C14H13N5O5 in P-1, No. 2 was studied in r2SCAN+rVV10, where its volume equals 9.5 Å³/atom.